First-principles data

crystal, symmetry, theory, remark, formation enthalpy [eV/atom]
tetragonal Y4Ir2AgAuC2, I4/mmm, r²SCAN, -, -0.7
trigonal Mg3HgZn2Te6, P3m1, rSCAN, doubtful: it includes the strain energy of another functional's geometry, -0.7